Calculated properties

According to r2SCAN, LiBaN (space group P42/mmc) has a shear modulus of 18 GPa and a Young's modulus of 48 GPa.

At the r2SCAN level, filled skutterudite LaFe4P12 shows a shear modulus of 130 GPa and a Young's modulus of 309 GPa.

At the r2SCAN level, tetragonal MnCo5Ga4 (space group P4/mmm) shows a shear modulus of 92 GPa and a Young's modulus of 236 GPa.

At the r2SCAN+U level, V2O3 (space group Ibca) shows a shear modulus of 87 GPa and a Young's modulus of 229 GPa. As measured, V2O3 (α-Al2O3 type (trigonal), R-3c) has a shear modulus of 80.18 GPa (single crystal, 273 K, Hill average, ultrasonic pulse).

At the r2SCAN level, Ti2Sn (space group P63/mmc) shows a shear modulus of 67 GPa and a Young's modulus of 169 GPa.

At the PBEsol level, orthorhombic PdSn4 (space group Ccce) shows a shear modulus of 26 GPa and a Young's modulus of 69 GPa.

According to r2SCAN, tetragonal Th2Cu2Pb (space group P4/mbm) has a shear modulus of 28 GPa and a Young's modulus of 76 GPa.

According to r2SCAN, tetragonal Cs2V4O9 (space group I-42d) has a shear modulus of 20 GPa and a Young's modulus of 51 GPa.

According to r2SCAN, cubic MgRhSb (space group F-43m) has a shear modulus of 38 GPa and a Young's modulus of 101 GPa.

According to r2SCAN, orthorhombic Zr3Mn4Ge4 (space group Immm) has a shear modulus of 76 GPa and a Young's modulus of 185 GPa.

At the r2SCAN level, orthorhombic AgAsSe (space group Pnma) shows a shear modulus of 11 GPa and a Young's modulus of 29.6 GPa.

According to r2SCAN, orthorhombic SrNi2P4 (space group Fddd) has a shear modulus of 56 GPa and a Young's modulus of 145 GPa.

At the r2SCAN+D4 level, zinc-blende GaBi (space group F-43m) shows a shear modulus of 24 GPa and a Young's modulus of 61 GPa.

At the PBEsol level, orthorhombic HfZrC (space group Imma) shows a shear modulus of 80 GPa and a Young's modulus of 202 GPa.

According to r2SCAN, Y2Rh2Au (space group Cmmm) has a shear modulus of 26 GPa and a Young's modulus of 71 GPa.

According to r2SCAN, tetragonal CsCuO (space group I4/mmm) has a shear modulus of 10 GPa and a Young's modulus of 26 GPa.

According to r2SCAN, CdInPS (space group R3m) has a shear modulus of 26 GPa and a Young's modulus of 68 GPa.

According to r2SCAN, Al4SiC4 (space group P63mc) has a shear modulus of 136 GPa and a Young's modulus of 325 GPa.

At the r2SCAN level, tetragonal Th2AlC2 (space group I4/mmm) shows a shear modulus of 85 GPa and a Young's modulus of 208 GPa.

At the r2SCAN level, Li4ZnN2 (space group Immm) shows a shear modulus of 25 GPa and a Young's modulus of 64 GPa.

According to r2SCAN, orthorhombic KNaS (space group Pnma) has a shear modulus of 17 GPa and a Young's modulus of 42 GPa.

According to r2SCAN+U, monoclinic Ni3(PO4)(P2O7) (space group P2_1/c) has a shear modulus of 44 GPa and a Young's modulus of 107 GPa.

According to r2SCAN, monoclinic Sr3(SeO3)2Cl2 (space group C2) has a shear modulus of 20 GPa and a Young's modulus of 52 GPa.

At the r2SCAN level, orthorhombic Ba3PdSb2 (space group Pnma) shows a shear modulus of 17.2 GPa and a Young's modulus of 43.7 GPa.

At the r2SCAN level, rhombohedral CrZr3S6 (space group R-3) shows a shear modulus of 42.6 GPa and a Young's modulus of 102 GPa.

At the r2SCAN level, Ba4Ir2O9 (space group P-3m1) shows a shear modulus of 51 GPa and a Young's modulus of 129 GPa.

According to r2SCAN, monoclinic RbNaZn3O4 (space group Cm) has a shear modulus of 38 GPa and a Young's modulus of 100 GPa.

According to r2SCAN, hexagonal Ta2GaN (space group P6_3/mmc) has a shear modulus of 109 GPa and a Young's modulus of 283 GPa.

According to r2SCAN, Cr6Ni16Si7 (space group Fm-3m) has a shear modulus of 100 GPa and a Young's modulus of 255 GPa.

At the r2SCAN+U level, monoclinic CaV3O8 (space group C2/m) shows a shear modulus of 41 GPa and a Young's modulus of 102 GPa.

At the r2SCAN level, ilmenite ZnSnO3 shows a shear modulus of 47.9 GPa and a Young's modulus of 131 GPa.

At the r2SCAN level, YB5O9 (space group P21/c) shows a shear modulus of 59 GPa and a Young's modulus of 146 GPa.